Calculations on tetragonal PtRb2I4 [P4/mmm, tetragonal] with r2SCAN+rVV10 yield a volume of 43.9 Å³ per atom.
With HSE, we obtain for monoclinic Mg8H15F [Cm, monoclinic] a calculated least direct gap of 5.75 eV, a density of 1.02 g/cm³ and an energy above competing phases of 49 meV/atom.